Calculated properties

| Compound | Symmetry | Case | Method | Remark | Result |
|---|---|---|---|---|---|
| TaC | Fm3̄m, No. 225 | vacancy-assisted Al migration, Ta-site substitutional–vacancy pair, vacancy also on the Ta site | RPBE on r²SCAN geometries | not checked against measurements | solute-vacancy binding energy (positive if they attract) -0.10 eV |
| gas-phase oxidative addition Ru(PhEt) + H2O → RuH(PhEt)(OH) | - | PhEt: ethylbenzene | ωB97M-V//ωB97X-D3(BJ) (ωB97X-V for some structures) | this method missed its lab check on activation energies | activation enthalpy at 298 K (from separated reactants, singlet path) 28.7 kJ/mol |
| diffusion of the Si self-interstitial along the coincidence interface of Si-terminated NiSi2(111) with Si-terminated 3C-SiC(111) | - | 9:13 supercell match, relative rotation 13.9°, with the strain (2.9% and 2.9%) applied to SiC | DFT-PBEsol | the same calculation in r2SCAN missed its lab check; an idealized interface; a path might leave an antisite behind | migration barrier (along [-101]) 1.69 eV; migration barrier (along [1-21]) 1.69 eV |
| a parallel bilayer of WS2 in AbA BcB stacking | - | under a vertical pressure of 0.5 GPa, sites lettered from the bottom, anions in capitals | r²SCAN+rVV10 | not checked against measurements | interlayer spacing between the facing atomic planes 3.071 Å; electrostatic potential step (vacuum above minus below) -61.1 mV; interlayer shear mode of rigid layers 18.1 cm-1; interlayer breathing mode of rigid layers 31.9 cm-1; splitting of the top two valence bands at K 69 meV; mean electrostatic potential at the upper layer's atoms minus the lower's -60.4 mV |
| wurtzite Al₀.₇₅Sc₀.₂₅N with substitutional Be on 6.25% of cations, charge-compensated by N vacancies on 2.08% of the N sublattice | - | zero external stress, random alloy modelled by one Al₃₃Sc₁₂Be₃N₄₇ SQS, no domain walls | DFT-PBEsol | not checked against measurements | piezoelectric constant e33 2.19 C/m²; piezoelectric constant e31 -0.64 C/m²; piezoelectric constant e15 -0.27 C/m²; piezoelectric constant e31,f of a clamped film -1.83 C/m² |
| amorphous In-Ga-Zn-O (In:Ga:Zn = 1:1:4) | - | O atom (bonded to 3 Zn; to 1 In and 3 Zn without the defect; 2.39 Å from the defect) at interstitial H (charge -1; as a hydroxyl; nearest metals In at 2.4 Å, Zn at 2.5 Å, In at 2.6 Å, Zn at 2.6 Å and Ga at 3.5 Å) | HSE06 on r²SCAN geometries | such values missed their lab check; a learned potential made the glass; it may ionize in a larger cell; metals trap two of the electrons, and in HSE06 such forms are almost never as stable as charge +1; the sign means little, as η is near 1 | quadrupole coupling C_Q of ¹⁷O 2.39 MHz |
| gaseous Zn(MeCp)2⁻ | - | doublet, rearranged, anion of: bis(methylcyclopentadienyl)zinc | ωB97X-D3(BJ) | - | Hirshfeld charge on the Zn atom 0.27 e; Hirshfeld spin population on the Zn atom 0.66 |
| bare (1̄11) surface of the monoclinic polymorph of HfO₂ | - | ordered monolayer of the phosphonic acid C11H25O3P (R-PO(OH)2 → RPO3H* + H*, R = undecyl, H* on a surface anion) | r²SCAN+rVV10 on rev-vdW-DF2 geometries | this kind of calculation missed its lab check; at one density or more, a proton has passed between the heads, so the equation gives their average form; at one density or more, protons moved, so the layer isn't quite the equation's product | packing density with the lowest energy per molecule (out of 2.29 and 4.58) 2.29 molecules/nm² |
| β-Si₃N₄(0001) with 6.0 NH₂/nm² and 6.0 NH/nm² | - | band of the symmetric N-H stretch of weakly hydrogen-bonded NH2 bonded to Si (4 modes per cell) at the reacting site after the step N-H* + MoF6 → N-MoF5* + HF, computational cell 1.5 nm² in area | r²SCAN+rVV10 | such values missed their lab check in r2SCAN+rVV10; the product may have lower forms | harmonic wavenumber (intensity-weighted mean) 3521 cm-1; harmonic wavenumber with D in place of H 2547 cm-1 |
| V₂AlC | P6₃/mmc, No. 194 | H bound to the V vacancy, H coordinated by 3 V, one Al displaced from its lattice site onto the V sublattice | r²SCAN+rVV10 on rescaled r²SCAN geometries | not checked against measurements | binding energy of interstitial H to the vacancy (positive if they attract, without zero-point energy) 0.63 eV; binding energy of interstitial H to the vacancy (positive if they attract, with zero-point energy from r2SCAN) 0.61 eV |
| polar orthorhombic (Pca21) Hf₀.₅Zr₀.₅O₂ with Ge on 6.25% of the cation sites | - | (111) layer under equibiaxial strain of +1%, one Hf₁₅Zr₁₅Ge₂O₆₄ special quasi-random cell, domain-wall-free polarization reversal through the tetragonal phase | DFT (LDA) | the same calculation in r2SCAN+rVV10 missed its lab check; the tetragonal structure is distorted; real films switch at far lower fields | intrinsic coercive field from the path's steepest slope (forward) 8.7 MV/cm; intrinsic coercive field from the path's steepest slope (backward) 8.3 MV/cm |
| anatase-phase TiO₂ in which 2 La and 1 Mo replace Ti atoms in a cell of 8 formula units | - | most stable arrangement identified, P1 cell fully relaxed at 0 GPa, ideal anatase axis convention with a ≤ b | DFT (LDA) | not checked against measurements; the anatase cell is probably only metastable; the anatase cell is partly reconstructed | lattice constant a 3.758 Å; lattice constant b 3.851 Å; lattice constant c 10.769 Å; volume per formula unit 38.29 Å³; largest deviation of a cell angle from 90° 10.0 degrees |